{"compound": "L12 ZrRh₃", "system": "r2SCAN lattice parameters and atomic positions", "method": "PBEsol + Boltzmann transport with a constant mean free path", "remark": "the same calculation in r2SCAN missed its lab check", "ordinary Hall effect (OHE) coefficient at 295 K (weak field, negative for electrons) [×10⁻¹⁰ m³/C]": 1.29}